First-principles data

amorphous gallium zinc oxide with an atomic Ga:Zn ratio of 1:2, Zn atom (bonded to 3 O and 1 H; to 4 O without the defect; 1.67 Å from the defect) at an O vacancy holding two H (charge +2; as one H on metal and a hydroxyl; the missing O was bonded to 1 Ga and 3 Zn; nearest metals Zn at 1.7 Å, Zn at 2.0 Å, Zn at 2.9 Å, Ga at 3.0 Å and Zn at 3.1 Å); DFT (r2SCAN) (remark: not checked against measurements; a learned potential made the glass; includes a lasting rearrangement of the glass; without the cell's charged background, about 0.2 eV higher per unit of positive charge; with the core hole its sign may differ); ΔE<sub>B</sub>(Zn 1s, initial state) with respect to the pristine-film Zn average: 0.74 eV; initial-state ΔBE(Zn 1s) vs. the same atom without the defect: 0.50 eV
amorphous indium zinc oxide with an atomic In:Zn ratio of 1:2, Zn atom (with a share of the trapped electrons; neighbours O at 1.92 and 1.98 Å; nearest metal Zn at 2.40 Å; 2.07 Å from the defect) at an O vacancy holding one H (charge -1; as H on metal; the missing O was bonded to 1 In and 3 Zn; nearest metals Zn at 1.9 Å, Zn at 2.1 Å, In at 2.3 Å, Zn at 2.4 Å and Zn at 2.8 Å); DFT (r2SCAN) (remark: not checked against measurements; a learned potential made the glass; it may ionize in a larger cell; metals trap two of the electrons, and in HSE06 such forms are almost never as stable as charge +1; without the cell's charged background, about 0.2 eV higher per unit of positive charge; with the core hole its sign may differ); ΔE<sub>B</sub>(Zn 1s, initial state) with respect to the pristine-film Zn average: 0.69 eV; initial-state ΔBE(Zn 1s) vs. the same atom without the defect: 0.02 eV
amorphous indium zinc oxide with an atomic In:Zn ratio of 1:5, Zn atom (bonded to 4 O; 3.97 Å from the defect) at interstitial H (charge -1; as H on metal; nearest metals Zn at 1.6 Å, Zn at 1.7 Å, Zn at 2.4 Å, Zn at 2.5 Å and In at 3.1 Å); DFT (r2SCAN) (remark: not checked against measurements; a learned potential made the glass; usually not the lowest form at this charge; without the cell's charged background, about 0.2 eV higher per unit of positive charge; with the core hole its sign may differ); ΔE<sub>B</sub>(Zn 1s, initial state) with respect to the pristine-film Zn average: 0.05 eV; initial-state ΔBE(Zn 1s) vs. the same atom without the defect: -0.06 eV